Computed values

crystal  case  theory  remark  result
A-type La2O3  O interstitial neighboring a Hf atom occupying a La lattice site (O_i–Hf_La), charge -1, C3 but nearly C3v symmetry, local vibrational mode: the highest of 4, an asymmetric Hf-O-O stretch  DFT-r2SCAN  its lab check passed, but had no case like this; the structure may be metastable in r2SCAN  harmonic ¹⁶O → ¹⁸O isotope shift for the defect O atom -27.3 1/cm
diamond cubic Si  Co interstitial defect neighboring a Zn substitutional (Co_i–Zn_Si), charge -1, spin 1, about C3v symmetry, nucleus: Co with 1 Zn at 2.40 Å and 9 Si at 2.48 to 2.78 Å, part of the defect and with the most spin  DFT-HSE06  transition-metal guests' couplings missed their lab check; the orbital term is left out, and may be large  ⁵⁹Co HFC principal value A_ii of least magnitude -105 MHz; intermediate-magnitude principal value of the ⁵⁹Co hyperfine tensor -141 MHz; cobalt-59 hyperfine interaction tensor eigenvalue of greatest magnitude -141 MHz; ⁵⁹Co isotropic HFC constant (core-electron contribution) -227 MHz